DFT results

* MgAuIn [Pnma]: r²SCAN total solar absorptance of a smooth, flat surface 28 %, plasmonic figure of merit −ε′/ε″ at 633 nm 0.29, R(633 nm) 63 %, visible light transmission (VLT) at 10 nm film thickness 16 %, absolute reflectance anisotropy between polarizations at 633 nm 3 points
* 3R-ZnIn₂S₄: r²SCAN electron effective mass 0.18 m_0